rhombohedral CsInCl2 (cesium indium chloride) (R-3m) by WC => computed band gap 2.72 eV
rhombohedral Ca2SSe (R-3m), (0001) biaxial strain, ε = -1.5% by DFT-r2SCAN => volume 24.2 Å³ per atom
BaRhO6I (P312) by DFT-r2SCAN (remark: without LO-TO splitting) => top optical phonon 664 cm⁻¹
tetragonal Rh-Cu-Al compound RhCu2Al (P4/mmm) by DFT-r2SCAN => resistivity times mean free path, ρλ (in the basal plane) 10.29 10⁻¹⁶ Ω m², resistivity times mean free path, ρλ (along c) 26.07 10⁻¹⁶ Ω m²
IrRhCdAl (F-43m) by DFT-HSE06 => bulk modulus 201 GPa
ScIrSi (P-62m) by SevenNet-l3i5 (machine-learned potential) => volume 15.9 Å³ per atom
trigonal Ga4N3As (P3m1) by DFT-PBEsol => lowest optical phonon at the zone centre (negative if imaginary) 49.09 cm⁻¹
rhombohedral RbYSTe (R3m) by DFT-r2SCAN (remark: without LO-TO splitting) => top optical phonon 237 cm⁻¹